[AMSET without the carriers' screening of phonons (r²SCAN's bands fitted to HSE06's, with spin-orbit coupling)] BiO₆ScSr₂ in P2₁/c, No. 14: share of polar phonons in the pure crystal's scattering of electrons at 300 K = 96 %, ratio of the best axis's peak power factor with electrons at 300 K by AMSET to the worst axis's at that doping = 1.0, peak power factor with electrons at 300 K by AMSET along the best axis = 2.9 μW/(cm K²), conductivity with 10¹⁹ electrons per cm³ at 300 K by AMSET = 39 S/cm, mobility with 10¹⁹ electrons per cm³ at 300 K by AMSET = 25 cm²/(V s)
[AMSET without the carriers' screening of phonons (r²SCAN's bands fitted to HSE06's, with spin-orbit coupling)] GeSc₂Te₄ in C2/m, No. 12: share of polar phonons in the pure crystal's scattering of electrons at 300 K = 98 %, ratio of the best axis's peak power factor with electrons at 300 K by AMSET to the worst axis's at that doping = 1.1, peak power factor with electrons at 300 K by AMSET along the best axis = 18.1 μW/(cm K²), conductivity with 10¹⁹ electrons per cm³ at 300 K by AMSET = 119 S/cm, mobility with 10¹⁹ electrons per cm³ at 300 K by AMSET = 74 cm²/(V s)